r2SCAN + spin-orbit coupling run on Mg4ZnO5 (C2/m), holes finished: peak thermoelectric power factor per relaxation time at 300 K = 28 ×10¹⁰ W/(m K² s), peak thermoelectric power factor per relaxation time at 600 K = 50 ×10¹⁰ W/(m K² s), peak thermoelectric power factor per relaxation time at 900 K = 59 ×10¹⁰ W/(m K² s)
HSE06 + spin-orbit coupling run on BaSi2O2N2 (Pbcn), conduction electrons finished: peak thermoelectric power factor per relaxation time at 300 K = 8.0 ×10¹⁰ W/(m K² s), peak thermoelectric power factor per relaxation time at 600 K = 16 ×10¹⁰ W/(m K² s), peak thermoelectric power factor per relaxation time at 900 K = 24 ×10¹⁰ W/(m K² s)
HSE06 + spin-orbit coupling run on ZnAg2SiTe4 (I-4), conduction electrons finished: peak thermoelectric power factor per relaxation time at 300 K = 5.5 ×10¹⁰ W/(m K² s), peak thermoelectric power factor per relaxation time at 600 K = 16 ×10¹⁰ W/(m K² s), peak thermoelectric power factor per relaxation time at 900 K = 29 ×10¹⁰ W/(m K² s)
r2SCAN + spin-orbit coupling run on Sr2NbO3N (Cmcm), electrons (remark: The undoped crystal's own electrons and holes change the coefficient by 10 μV/K or more up to 10¹⁸ per cm³ at 900 K, and the second set's often at heavier doping and lower temperature too. Those values hang on the gap, and on giving electrons and holes the same relaxation time. r2SCAN usually makes a gap too narrow. HSE06 gives these bands a gap of 1.52 eV) finished: peak thermoelectric power factor per relaxation time at 300 K = 9.5 ×10¹⁰ W/(m K² s), peak thermoelectric power factor per relaxation time at 600 K = 18 ×10¹⁰ W/(m K² s), peak thermoelectric power factor per relaxation time at 900 K = 26 ×10¹⁰ W/(m K² s)
HSE06 + spin-orbit coupling run on tetragonal TlSe (I4/mcm), electrons finished: peak thermoelectric power factor per relaxation time at 300 K = 11 ×10¹⁰ W/(m K² s), peak thermoelectric power factor per relaxation time at 600 K = 34 ×10¹⁰ W/(m K² s), peak thermoelectric power factor per relaxation time at 900 K = 56 ×10¹⁰ W/(m K² s)
r2SCAN + spin-orbit coupling run on WC-type NbN (P-6m2), holes (remark: The undoped crystal's own electrons and holes change the coefficient by 10 μV/K or more up to 10²⁰ per cm³ at 300 K, up to 10²¹ at 600 K and up to 10²¹ at 900 K, and the second set's often at heavier doping and lower temperature too. Those values hang on the overlap, and on giving electrons and holes the same relaxation time. r2SCAN can close a real gap. HSE06 gives these bands no gap) finished: peak thermoelectric power factor per relaxation time at 300 K = 8.7 ×10¹⁰ W/(m K² s), peak thermoelectric power factor per relaxation time at 600 K = 30 ×10¹⁰ W/(m K² s), peak thermoelectric power factor per relaxation time at 900 K = 53 ×10¹⁰ W/(m K² s)
r2SCAN + spin-orbit coupling run on GaMgAgTe3 (Cm), conduction electrons (remark: The undoped crystal's own electrons and holes change the coefficient by 10 μV/K or more up to 10¹⁸ per cm³ at 600 K and up to 10¹⁹ at 900 K, and the second set's often at heavier doping and lower temperature too. Those values hang on the gap, and on giving electrons and holes the same relaxation time. r2SCAN usually makes a gap too narrow. HSE06 gives these bands a gap of 0.97 eV) finished: peak thermoelectric power factor per relaxation time at 300 K = 7.3 ×10¹⁰ W/(m K² s), peak thermoelectric power factor per relaxation time at 600 K = 23 ×10¹⁰ W/(m K² s), peak thermoelectric power factor per relaxation time at 900 K = 38 ×10¹⁰ W/(m K² s)
HSE06 + spin-orbit coupling run on Ag2Ba2AsP (P-6m2), mobile holes (h⁺) finished: peak thermoelectric power factor per relaxation time at 300 K = 4.5 ×10¹⁰ W/(m K² s), peak thermoelectric power factor per relaxation time at 600 K = 14 ×10¹⁰ W/(m K² s), peak thermoelectric power factor per relaxation time at 900 K = 24 ×10¹⁰ W/(m K² s)
HSE06 + spin-orbit coupling run on Zn(NH3)CO3 (Pna21), mobile holes (h⁺) finished: peak thermoelectric power factor per relaxation time at 300 K = 10 ×10¹⁰ W/(m K² s), peak thermoelectric power factor per relaxation time at 600 K = 16 ×10¹⁰ W/(m K² s), peak thermoelectric power factor per relaxation time at 900 K = 18 ×10¹⁰ W/(m K² s)
HSE06 + spin-orbit coupling run on Y2GeO7C (P-1), conduction electrons finished: peak thermoelectric power factor per relaxation time at 300 K = 3.1 ×10¹⁰ W/(m K² s), peak thermoelectric power factor per relaxation time at 600 K = 8.5 ×10¹⁰ W/(m K² s), peak thermoelectric power factor per relaxation time at 900 K = 14 ×10¹⁰ W/(m K² s)
HSE06 + spin-orbit coupling run on LaY2TaO7 (Cmcm), electrons finished: peak thermoelectric power factor per relaxation time at 300 K = 11 ×10¹⁰ W/(m K² s), peak thermoelectric power factor per relaxation time at 600 K = 20 ×10¹⁰ W/(m K² s), peak thermoelectric power factor per relaxation time at 900 K = 25 ×10¹⁰ W/(m K² s)
r2SCAN + spin-orbit coupling run on CsCd(NO2)3 (R3), holes finished: peak thermoelectric power factor per relaxation time at 300 K = 25 ×10¹⁰ W/(m K² s), peak thermoelectric power factor per relaxation time at 600 K = 43 ×10¹⁰ W/(m K² s), peak thermoelectric power factor per relaxation time at 900 K = 56 ×10¹⁰ W/(m K² s)
r2SCAN + spin-orbit coupling run on ErKS2 (R-3m), conduction electrons finished: peak thermoelectric power factor per relaxation time at 300 K = 13 ×10¹⁰ W/(m K² s), peak thermoelectric power factor per relaxation time at 600 K = 35 ×10¹⁰ W/(m K² s), peak thermoelectric power factor per relaxation time at 900 K = 63 ×10¹⁰ W/(m K² s)
HSE06 + spin-orbit coupling run on ZnSr2S3 (Pnma), conduction electrons finished: maximum power factor per unit relaxation time (PF/τ) for Seebeck magnitudes ≥ 100 μV/K at 900 K = 19 ×10¹⁰ W/(m K² s)
HSE06 + spin-orbit coupling run on Mg2Al2S5 (P-3m1), electrons finished: maximum power factor per unit relaxation time (PF/τ) for Seebeck magnitudes ≥ 100 μV/K at 300 K = 19 ×10¹⁰ W/(m K² s)
r2SCAN + spin-orbit coupling run on Ga4As3N (P-43m), holes (remark: The undoped crystal's own electrons and holes change the coefficient by 10 μV/K or more up to 10²¹ per cm³ at 300 K, up to 10²¹ at 600 K and up to 10²¹ at 900 K, and the second set's often at heavier doping and lower temperature too. Those values hang on the overlap, and on giving electrons and holes the same relaxation time. r2SCAN can close a real gap. HSE06 gives these bands no gap) finished: peak thermoelectric power factor per relaxation time at 300 K = 15 ×10¹⁰ W/(m K² s), peak thermoelectric power factor per relaxation time at 600 K = 51 ×10¹⁰ W/(m K² s), peak thermoelectric power factor per relaxation time at 900 K = 82 ×10¹⁰ W/(m K² s)